compound & space group & system & functional & remark & result \\
\hline
La$_2$Co$_2$Al & Immm, No. 71 & - & MACE-MPA-0 (machine-learned potential) & doubtful: it relaxed to a cell whose proportions differ from the given one's by over 8% & volume 20.6 Å3/atom \\
η-Ti$_3$N$_2$ & - & - & GFN1-xTB (tight binding) & without LO-TO splitting & highest Γ-point phonon frequency 415 cm^-1 \\
SrMg$_2$Bi$_2$ & I4/mmm, No. 139 & -2% biaxial strain in the (001) plane & DFT-PBEsol & doubtful: the gap is so narrow that the bands may be crossed or inverted & calculated VBM–CBM gap 0.03 eV \\
GeSnS$_3$Te & P3m1, No. 156 & -1.5% biaxial strain in the (0001) plane & DFT (LDA) & - & lowest zone-center optical phonon frequency (negative if imaginary) 25.02 cm^-1 \\
Ba$_3$PtO$_4$ & I4/mmm, No. 139 & - & DFT (r2SCAN) & without LO-TO splitting & highest Γ-point phonon frequency 625 cm^-1 \\
Li$_2$MgZnAs$_2$ & P$\bar{4}$m2, No. 115 & - & DFT-PBEsol & without LO-TO splitting & highest Γ-point phonon frequency 347 cm^-1 \\
WMoAl10 & P312 & - & DFT-PBEsol & - & bulk modulus B$_0$ 130 GPa \\
GaAlPBi & Pmm2, No. 25 & on the lattice of GaAlPSb & hybrid DFT (HSE06) & - & calculated minimum vertical band gap 0.493 eV \\
ZrIn$_2$Zn & I4/mmm, No. 139 & - & PET-OMat-S (machine-learned potential) & - & bulk modulus B$_0$ 71 GPa \\
LaRhNiP$_2$ & I$\bar{4}$m2, No. 119 & - & r2SCAN-L & - & volume 16.3 Å3/atom \\
SrSnO3 & Cmcm & - & DFT (r2SCAN) & - & maximum first-shell bond length around strontium 2.634 Å \\
Pt2CuIn & Fm-3m & - & PET-MAD-S 1.6 (machine-learned potential) & doubtful: the cell is unstable against strain in DFT & elastic constant C$_{11}$ 102.5 GPa; elastic constant C$_{12}$ 189.1 GPa; elastic constant C$_{44}$ 71.09 GPa \\
Mg$_5$CdTe$_6$ & P31m, No. 157 & - & DFT-PBEsol & - & E$_f$ -0.75 eV atom⁻¹ \\
HfSeTe & P3m1 & +3.6% uniaxial strain along [11-20] & r2SCAN+D3(BJ) & - & N(E) within ~0.2 eV of E$_F$ 0.157 states/eV per atom; strain energy per atom 9.829 meV per atom; axial stress under uniaxial loading (tensile positive) 3.163 GPa \\
Nb4Pd & Fmmm & - & DFT (r2SCAN) & - & volume 17.3 Å3/atom \\
Sc$_2$SbTe & R$\bar{3}$m, No. 166 & - & DFT (r2SCAN) & - & electron-phonon resistivity at 300 K 24.9 μΩ-cm \\
LuInTa2O8 & Cm & - & SevenNet-0 (machine-learned potential) & - & bulk modulus B$_0$ 151 GPa \\
Hf2S & P63/mmc & - & DFT (r2SCAN) & - & lowest zone-center optical phonon frequency (negative if imaginary) 79.01 cm^-1 \\
rock-salt CdS & Fm-3m & -1% uniaxial strain along [111] & MS-B86bl & - & strain energy per atom 0.705 meV per atom; axial stress under uniaxial loading (tensile positive) -0.896 GPa \\
Pb$_4$Hg$_2$Se$_3$Te$_3$ & Cm, No. 8 & - & DFT-PBEsol & - & density ρ 8.884 g/cm3; avg. NN distance r$_{NN}$ 2.952 Å; a-axis length 14.23 Å; b 4.390 Å; unit-cell edge length c 12.15 Å; β (conventional cell) 114.4 deg \\
HfTiBS & P-3m1 & - & HISS & - & calculated VBM–CBM gap 0.00 eV \\
B$_2$PAs & Pmc2$_1$, No. 26 & +2.4% biaxial strain in the (001) plane & rSCAN & - & volume 13.2 Å3/atom \\
Rb$_4$SSe & R$\bar{3}$m, No. 166 & - & hybrid DFT (HSE06) & - & calculated minimum vertical band gap 2.922 eV \\
TaFeNiAl & F$\bar{4}$3m, No. 216 & - & RPA@PBEsol & doubtful: it includes the strain energy of another functional's geometry & E$_f$ -0.33 eV atom⁻¹ \\